{"formula": "MnFeSe2F2", "sg": "Pm", "xc": "rev-vdW-DF2", "energy of formation [eV/atom]": -1.05}
{"formula": "KNa5As2", "sg": "Immm", "xc": "DFT (LDA)", "volume [Å³/atom]": 28.7}